Computed values

With r2SCAN with semicore states, we obtain for an O atom (bonded to 1 In, 1 Ga and 1 Zn at 1.80 to 2.05 Å) in amorphous In-Ga-Zn oxide (In:Ga:Zn = 2:1:2) (defect-free, quenched sample 7) (remark: such values missed their lab check; a learned potential made the glass) a nuclear quadrupole coupling constant C_Q of ¹⁷O of 4.88 MHz.
Calculations on Zr/Hf(0001) (single adatom, B step, triangular microfacet) with PBEsol yield a nearest-neighbour distance to Hf at the foot of the step of 2.75 angstrom and an absolute value of the Hirshfeld magnetic moment at the step's foot of 0.00 Bohr magnetons.
Calculations on the Ta(111)/wz-Al0.86Sc0.14N(0001)/Ta(111) heterostructure under short-circuit conditions (8 cation monolayers, alloy ordered with zigzag chains of the minor cation, misfit taken up by straining the bcc Ta, atomically abrupt interfaces, no domain walls) with RPBE on r2SCAN+rVV10 geometries (remark: the same calculation in HSE06 missed its lab check; an electrode reconstructed) yield an electron Schottky barrier height with polarization pointing away from the interface of 1.47 eV, an electron Schottky barrier height with polarization pointing toward the interface of 1.39 eV, a hole injection barrier at the electrode from which the polarization points away of 1.92 eV and a φBp at the interface where P points from the film into the electrode of 2.00 eV.
With r2SCAN + harmonic transition-state theory, we obtain for a Ga DB backed by three As atoms near the In0.5Ga0.5As(110)/Al2O3 interface (1.2 Å into the In0.5Ga0.5As from interface 1, the upper (110) face of In0.5Ga0.5As against Al2O3, total charge 0, reaction: Ga-H → bare Ga + H in a nearby bond) (remark: one path at one site in one model; the bonds that change differ from those named; an end point may not be fully relaxed; only H's modes are counted; no tunnelling; not checked against measurements) a kH/kD for the forward reaction at 125 °C of 1.8 and a kH/kD for the forward reaction at 400 °C of 1.6.
With rev-vdW-DF2, we obtain for CH2CH2OH adsorbed on Rh(111) precovered with 1.9 acac per nm² (1.57 nm² cell, acac: acetylacetonate) (remark: this method missed its lab check on clean surfaces; the clean surface's cell may differ in width) an adsorption energy relative to that on the clean surface (positive = destabilized) of -0.24 eV.
Calculations on N on P's site next to interstitial H in zinc-blende GaP (space group F-43m) (charge 0, spin 1/2, about C3v symmetry, nucleus: Ga with 4 P at 2.35 to 2.36 Å, 3.7 Å from the atom with the most spin, mean of 3 alike) with DD-PBE0 on HSE06 geometries (remark: the isotropic part lacks core polarization) yield an isotropic hyperfine parameter a(⁶⁹Ga) of 117 MHz and a ⁶⁹Ga anisotropic hyperfine parameter b (A∥ = a + 2b) of 4.98 MHz.
Calculations on Ta/Pt(111) (single adatom, B step, triangular microfacet) with r2SCAN+rVV10 (remark: this method missed its lab check on metal adatoms; the adatom is metastable, as it's lower once it enters or rearranges the surface; the slab's magnetism may be an artefact) yield an adsorption energy at the step foot, relative to the free atom (negative = bound) of -9.557 eV.
Calculations on Hf0.5Zr0.5O2 in the monoclinic P21/c phase, La substituting on 6.25% of cation sites and H on 3.12% of anion sites (fully relaxed Hf15Zr15La2O62H2 supercell, one special quasi-random structure) with LDA (remark: not checked against measurements) yield an average high-frequency dielectric constant ε∞ of 5.16.
Calculations on CNH adsorbed on Al/Ru-terminated RuAl(110) with rev-vdW-DF2 yield a minimum bond length from adsorbed-species carbon to surface ruthenium of 1.90 angstrom, a minimum bond length from adsorbed-species nitrogen to surface ruthenium of 2.18 angstrom, an internal C-N bond length of the adsorbate of 1.26 angstrom and an internal N-H bond length of the adsorbate of 1.02 angstrom.
With r2SCAN+rVV10, we obtain for the reaction B-O + HCl → B-Cl + H-O of one molecule with one B-O bond in borosilicate glass with an atomic ratio B:Si = 4:15 (modeled as Si30B8O72) (in the product for a single 1.37 Å bond picked because its product lies low, with 3 O on the attacked B and 2 B on the leaving O at 130° to the bond) (remark: the glass is a bond-switching model) a partial charge of the attacked boron from Bader analysis of 2.33 e, a leaving O Bader charge of -1.45 e, an AIM charge on the chlorine atom from the reactant molecule of -0.72 e and a Bader charge on the transferred H atom of 0.65 e.
With transition-state theory on r2SCAN+rVV10, we obtain for the reaction Sn (adatom) + Si (top layer) → Sn (top layer) + Si (adatom) (an adatom's exchange into the top layer) on clean Si0.5Ge0.5(001)-(2×1), coherently strained to the Si lattice constant (−2.0%) (periodic surface cell, 2.36 nm²) (remark: not checked against measurements; a structure isn't fully relaxed; one random arrangement of the alloy) a log10 k (k in s⁻¹) at 400 °C of 0.6, a log10 k (k in s⁻¹) at 600 °C of 3.4, a log10 k (k in s⁻¹) at 800 °C of 5.2 and a log10 k (k in s⁻¹) at 1000 °C of 6.4.
With LAK with a full core hole on r2SCAN geometries, we obtain for an O atom (neighbours Ga at 1.82 Å (which has 4 O), Ga at 1.85 Å (4 O)) in In-Ga-Zn oxide (amorphous, 1:4:1 metal atomic ratio) (melt-quench model no. 6, without defects, 1 eV smearing, energy calibration from the experimental ZnO peak position) (remark: such values missed their lab check; a learned potential made the glass) a leading-edge position of the O K-edge XAS at σ_abs = 0.25 Mb of 532.20 eV, a centroid energy of the O K-edge absorption spectrum between 528 and 548 eV of 538.14 eV, a location of the 1st of 2 maxima in the O K-edge absorption cross-section of 534.0 eV and a position of the 2nd of 2 oxygen K-edge absorption peaks of 543.1 eV.
With LAK with a full core hole on r2SCAN geometries, we obtain for an O atom (neighbours Ga at 1.85 Å (which has 4 O), Ga at 2.02 Å (4 O), Ga at 2.06 Å (5 O), Ga at 2.13 Å (6 O)) in amorphous Ga-Zn-O with Ga:Zn = 5:1 (melt-quench model no. 8, without defects, 1 eV smearing, energy calibration from the experimental ZnO peak position) (remark: such values missed their lab check; a learned potential made the glass) a leading-edge position of the O K-edge XAS at σ_abs = 0.25 Mb of 533.14 eV, a centroid energy of the O K-edge absorption spectrum between 528 and 548 eV of 538.74 eV, a location of the 1st of 3 maxima in the O K-edge absorption cross-section of 534.7 eV, a position of the 2nd of 3 oxygen K-edge absorption peaks of 538.6 eV and an O K-edge absorption peak energy (3rd of 3 peaks) of 542.3 eV.
Calculations on the Li-S pair (Li_Zn–S_O) in zincite (zinc monoxide) (charge 0, spin 1/2, about Cs symmetry, nucleus: S with 3 Zn at 2.28 to 2.30 Å and 1 Li at 2.43 Å, part of the defect and with the most spin) with PBEsol on HSE06 geometries (remark: this charge is never the stable one; the isotropic part lacks core polarization) yield an isotropic ³³S hyperfine constant of 11.8 MHz and a b(³³S) [A∥ = a + 2b] of 31.3 MHz.
Calculations on the attack of HF on Sn(CH3)(OH)2-OSn(OH)2CH3 (a cluster representing a tin-oxo resist) that breaks the Sn–O bond in water (extra explicit waters: 3, etchant: 1 M, path: new group binds to the metal first) with ωB97M-V/SMD//B3LYP-D4 (remark: this method missed its lab check; the metal has fewer neighbors than in many solids, so may react far more easily than its film; the metal may hold too few waters; ωB97M-V's barriers on metals are below measured ones; forms with a further bridge, which can be much lower, were left out) yield a gas-phase electronic contribution to ΔG‡ at 25 °C of 6.9 kJ/mol, a continuum solvation contribution to the Gibbs energy of activation at 25 °C of 15.2 kJ/mol, a zero-point correction to the Gibbs free energy barrier at 25 °C of 0.3 kJ/mol, a thermal enthalpy correction to ΔG‡ (excluding ZPE) at 25 °C of -2.6 kJ/mol and a −TΔS contribution to ΔG‡ at 25 °C of 5.4 kJ/mol.
With r2SCAN, we obtain for an In atom (neighbours O at 2.06, 2.07 and 2.10 Å; H at 1.72 Å; nearest metal Ga at 2.89 Å; 1.72 Å from the defect) at interstitial H (charge -1; as H on metal; nearest metals In at 1.7 Å, In at 2.3 Å, Ga at 3.0 Å, In at 3.1 Å and Ga at 3.1 Å) in amorphous In-Ga-O with In:Ga = 1:2 (remark: such values missed their lab check, which had only other elements; a learned potential made the glass; usually not the lowest form at this charge) a quadrupole coupling constant C_Q of ¹¹⁵In of 397 MHz and an electric field gradient asymmetry parameter of 0.64.